Computed values

- full-Heusler Ru2TiGe: mBJ calculated excess of the least direct gap over the band gap in mBJ 0.26 eV
- cubic zinc sulfide: mBJ calculated excess of the least direct gap over the band gap in mBJ 0.00 eV